Computed values

Calculations on Br4PtTl2 (space group Cmmm) with r²SCAN yield a field gradient Vzz at Br of 38.14 10²¹ V/m², an asymmetry η of the gradient at Br of 0.12, a quadrupole resonance frequency of ⁷⁹Br of 142.7 MHz and a quadrupole coupling of ⁷⁹Br of 284.7 MHz. With r2SCAN+rVV10, we obtain for cesium hexabromopalladate(IV) (space group P-3m1) (element: Br) a field gradient Vzz at Br of 56.60 10²¹ V/m², an asymmetry η of the gradient at Br of 0.08, a quadrupole coupling of ⁷⁹Br of 422.5 MHz and a quadrupole resonance frequency of ⁷⁹Br of 211.5 MHz.